DFT results

We ran rVV10 on Sc3H2FBr3I3 (Cm) (remark: doubtful) and found that its hole conductivity effective mass (directional harmonic mean) is 0.798 mₑ.
When AlLiCs₂Cl₆ (Fm3̄m) (under 1.5 GPa pressure) is calculated with GW (G0W0@HSE06), the theoretical smallest direct gap is 7.128 eV.